{"formula": "Cd4 S1 Se3", "sg": "Cm", "xc": "evGW0@r2SCAN", "theoretical energy gap [eV]": 1.76}
{"formula": "gamma-molybdenum monocarbide", "sg": "P-6m2", "case": "-2% biaxial strain parallel to (0001)", "xc": "HSE06", "theoretical energy gap [eV]": 0.00, "experiment": "unstrained MoC (NaCl type, Fm-3m): band gap 0 eV (a metal, no gap)"}